perovskite SrTiO3 with 4 Ba for Sr in 8 formula units (one quasi-random cell, (001) film at -1% biaxial strain, space group P42mc, pseudocubic axes a ≤ b) was studied in LDA (remark: not checked against measurements; for one orientation of the dopants), where its length of lattice vector a equals 3.862 Å, its b-axis length equals 3.862 Å, its lattice parameter c equals 3.950 Å, its volume per formula unit equals 58.92 Å^3 and its ⟨B–X–B⟩ angle (B = octahedral cation, X = bridging anion) equals 174.7 °.